First-principles data

Task: estimate the MS-PBEl result for trigonal Ti2VRh9 in P-3m1.
Answer: ΔEf -0.62 eV per atom

Task: estimate the PBEsol result for trigonal B3PAsSb in P3m1.
Answer: isotropic aggregate VS 4.788 km s⁻¹ and elastic Debye temperature θD 646.2 K

Task: estimate the HISS result for Sn3GeSi2 in Imm2 (remark: doubtful).
Answer: calculated direct band gap 0.406 eV

Task: estimate the vdW-DF3-opt1 result for monoclinic TiP4 in C2/m.
Answer: electronic density of states near the Fermi level (within about 0.2 eV) 0.461 states/eV per atom

Task: estimate the rVV10 result for hexagonal AgMgZn4 in P-6 (remark: doubtful: the cell and its end members may not have kept one structure).
Answer: mixing enthalpy with respect to P-62m AgZn5 and P-62m AgMg5 -37.79 meV/atom

In the lab, AlF3 (R-3c) shows a formation enthalpy of -356.3 kcal/mol (298 K).
Q: What does mBEEF give for alpha-AlF3 in R-3c?
A: The ΔEf is -3.83 eV per atom.

Q: What does r2SCAN give for TaSi3C4 in P3m1?
A: The electronic density of states near the Fermi level (within about 0.2 eV) is 0.289 states/eV per atom.

Q: What does r2SCAN give for rhombohedral PtNi in R-3m (under biaxial strain of -0.5% in the (11-20) plane) (remark: without LO-TO splitting)?
A: The highest-frequency Γ mode without LO–TO splitting is 238 cm^-1.